When the Ge_N defect (next to 2 In and 4 Sc) in ordered Sc0.75In0.25N (No. 65) (1 in every 16 substituted) is calculated with LDA (remark: doubtful), the net magnetic moment of the simulation cell (spin only) is 0.337 Bohr magnetons and the largest local magnetic moment (spin contribution) is 0.054 Bohr magnetons. When a neutral Mg vacancy (site 1 of 2) in MgZn2O3 (R3) (24-atom cell) is calculated with PBEsol (remark: doubtful: the moment doesn't fit the electron count, so bands are partly filled on this k-mesh), the net magnetic moment of the simulation cell (spin only) is 1.79 Bohr magnetons and the largest local magnetic moment (spin contribution) is 0.302 Bohr magnetons. When Nb substituting for Sn (next to 6 Se) in Sn2SSe3 (P3m1) (1 in 8) is calculated with PBE+D3(BJ) (remark: doubtful: the moment doesn't fit the electron count, so bands are partly filled on this k-mesh), the net magnetic moment of the simulation cell (spin only) is 0.668 Bohr magnetons and the largest local magnetic moment (spin contribution) is 0.226 Bohr magnetons. We ran PBEsol on the neutral v_In defect in cubic spinel cadmium indate (supercell of 28 atoms) and found that its net magnetic moment of the simulation cell (spin only) is 3 Bohr magnetons and its largest local magnetic moment (spin contribution) is 0.276 Bohr magnetons. We ran revPBE+D3(BJ) on the C_N defect in InN (indium nitride) (5.56% C-doped) (remark: doubtful: the moment doesn't fit the electron count, so bands are partly filled on this k-mesh) and found that its net magnetic moment of the simulation cell (spin only) is 0.820 Bohr magnetons and its largest local magnetic moment (spin contribution) is 0.266 Bohr magnetons. We ran PBEsol on the Si_N defect (next to 3 Al and 1 In) in ordered In0.5Al0.5N (No. 156) (with 12.5% silicon and +1.6% equibiaxial strain parallel to (0001) in the ordered crystal's frame) (remark: doubtful) and found that its net magnetic moment of the simulation cell (spin only) is 0.215 Bohr magnetons and its largest local magnetic moment (spin contribution) is 0.043 Bohr magnetons. When the C_N defect (site 3 of 4) in Si2GeN4 (No. 11) (1 in every 16 substituted) is calculated with r2SCAN, the net magnetic moment of the simulation cell (spin only) is 1 Bohr magnetons and the largest local magnetic moment (spin contribution) is 0.408 Bohr magnetons. When the Pb_Li defect (site 2 of 2) in monoclinic lithium zirconate (No. 15) (1 in every 12 substituted) is calculated with PBE, the net magnetic moment of the simulation cell (spin only) is 1 Bohr magnetons and the largest local magnetic moment (spin contribution) is 0.317 Bohr magnetons. We ran PBE on the neutral v_F defect (site 2 of 4) in TlBiF4 (thallium bismuth fluoride) (No. 4) (supercell of 24 atoms) and found that its net magnetic moment of the simulation cell (spin only) is 1 Bohr magnetons. We ran PBE on the O_Cl defect (site 1 of 3) in Na3Ag2Cl5 (sodium silver chloride) (No. 12) (1 in every 15 substituted) and found that its net magnetic moment of the simulation cell (spin only) is 1 Bohr magnetons and its largest local magnetic moment (spin contribution) is 0.645 Bohr magnetons. We ran r2SCAN on the Pb_Al defect in LaYAl2O6 (lanthanum yttrium aluminum oxide) (No. 155) (1 in every 8 substituted) and found that its net magnetic moment of the simulation cell (spin only) is 1 Bohr magnetons and its largest local magnetic moment (spin contribution) is 0.240 Bohr magnetons. When a neutral Si vacancy in GeSiO4 (C2221) (24-atom cell) is calculated with PBE+D3(BJ), the net magnetic moment of the simulation cell (spin only) is 4 Bohr magnetons and the largest local magnetic moment (spin contribution) is 0.995 Bohr magnetons. When the neutral v_Cd defect in ordered Mg0.25Cd0.5Zn0.125Hg0.125Te (No. 44) (supercell of 32 atoms) is calculated with PBE (remark: doubtful: the moment doesn't fit the electron count, so bands are partly filled on this k-mesh), the net magnetic moment of the simulation cell (spin only) is 0.520 Bohr magnetons and the largest local magnetic moment (spin contribution) is 0.061 Bohr magnetons. When the neutral v_N defect (site 1 of 3) in GaAl5N6 (gallium aluminum nitride) (No. 157) (supercell of 36 atoms) is calculated with PBE, the net magnetic moment of the simulation cell (spin only) is 0.999 Bohr magnetons and the largest local magnetic moment (spin contribution) is 0.043 Bohr magnetons. When the Sn_Au defect in NaAuF4 (sodium tetrafluoroaurate) (No. 140) (1 in every 4 substituted) is calculated with mBJ, the net magnetic moment of the simulation cell (spin only) is 1 Bohr magnetons and the largest local magnetic moment (spin contribution) is 0.631 Bohr magnetons. When the neutral v_As defect in AlAs (aluminum arsenide) (supercell of 32 atoms) is calculated with PBE (remark: doubtful), the net magnetic moment of the simulation cell (spin only) is 0.335 Bohr magnetons and the largest local magnetic moment (spin contribution) is 0.016 Bohr magnetons. We ran r2SCAN on the neutral v_Zn defect (site 1 of 2) in ordered Mg0.5Cd0.25Zn0.25O (No. 8) (supercell of 32 atoms) and found that its net magnetic moment of the simulation cell (spin only) is 2 Bohr magnetons and its largest local magnetic moment (spin contribution) is 0.331 Bohr magnetons. We ran r2SCAN on the P_Ge defect (site 3 of 3) in ordered Ge0.25Si0.75 (No. 156) (1 in every 9 substituted) (remark: doubtful) and found that its net magnetic moment of the simulation cell (spin only) is 0.303 Bohr magnetons and its largest local magnetic moment (spin contribution) is 0.018 Bohr magnetons. When the C_N defect in ordered MgSn0.5Si0.5N2 (No. 82) (1 in every 20 substituted) is calculated with r²SCAN+D3(BJ)-ATM, the net magnetic moment of the simulation cell (spin only) is 1 Bohr magnetons and the largest local magnetic moment (spin contribution) is 0.400 Bohr magnetons. We ran LDA+U on B-site Zn in zinc-blende boron nitride (substituted fraction x = 1/27) (remark: doubtful) and found that its net magnetic moment of the simulation cell (spin only) is 0.409 Bohr magnetons and its largest local magnetic moment (spin contribution) is 0.035 Bohr magnetons. When the neutral v_Ga defect (site 2 of 2) in Ga2InN3 (gallium indium nitride) (No. 156) (supercell of 24 atoms) is calculated with PBEsol (remark: doubtful: the moment doesn't fit the electron count, so bands are partly filled on this k-mesh), the net magnetic moment of the simulation cell (spin only) is 2.818 Bohr magnetons and the largest local magnetic moment (spin contribution) is 0.477 Bohr magnetons. When the neutral v_Ge defect (site 1 of 2) in SiGe2N4 (No. 11) (supercell of 28 atoms) is calculated with PBE+D3(BJ) (remark: doubtful: the moment doesn't fit the electron count, so bands are partly filled on this k-mesh), the net magnetic moment of the simulation cell (spin only) is 2.952 Bohr magnetons and the largest local magnetic moment (spin contribution) is 0.667 Bohr magnetons. When the Ga_C defect in Rb2PtC2 (rubidium platinum carbide) (No. 164) (1 in every 12 substituted) is calculated with PBE (remark: doubtful), the net magnetic moment of the simulation cell (spin only) is 0.999 Bohr magnetons and the largest local magnetic moment (spin contribution) is 0.251 Bohr magnetons. We ran PBEsol on F substituting for O (5-fold site) in RbNaH2O2 (Pm) (under +1% of biaxial strain in the (001) plane (on the ordered crystal's own axes), 12.5% F) (remark: doubtful) and found that its net magnetic moment of the simulation cell (spin only) is 0.002 Bohr magnetons and its largest local magnetic moment (spin contribution) is 0.000 Bohr magnetons.